When monoclinic N4NbO4Ta3 (Cm) is calculated with DFT (r2SCAN), the formation enthalpy is -2.1 eV atom⁻¹.